With r2SCAN meta-GGA, we obtain for RbFeH4 (space group C2/m) a mean electron effective mass of 1.90 m_e. With r2SCAN+rVV10, we obtain for K2GeOS2 (space group No. 12) a mean electron effective mass of 0.46 m_e. With r2SCAN+rVV10, we obtain for Cs2SnBrCl3 (space group No. 107) a mean electron effective mass of 0.35 m_e. Calculations on Fr2Ga2SeS3 (space group No. 1) with r2SCAN+rVV10 yield a mean electron effective mass of 0.42 m_e. With r2SCAN meta-GGA, we obtain for RbBe2AsH2 (space group No. 63) a mean electron effective mass of 0.59 m_e. Calculations on Ag3NbS4 (space group No. 31) with r2SCAN meta-GGA yield a mean electron effective mass of 1.90 m_e. With r2SCAN meta-GGA, we obtain for MnCr2Se3S (space group No. 8) a mean electron effective mass of 1.00 m_e. With r2SCAN+U, we obtain for VO2 (space group No. 15) a mean electron effective mass of 1.70 m_e. With r2SCAN+U, we obtain for BaLaMnSnO6 (space group No. 8) a mean electron effective mass of 1.20 m_e. With r2SCAN+rVV10, we obtain for MnONH (space group No. 160) a mean electron effective mass of 1.90 m_e. With r2SCAN+U, we obtain for SrMn2CrF8 (space group No. 65) a mean electron effective mass of 0.64 m_e. Calculations on Rb2PdO2 (space group No. 71) with r2SCAN meta-GGA yield a mean electron effective mass of 3.00 m_e.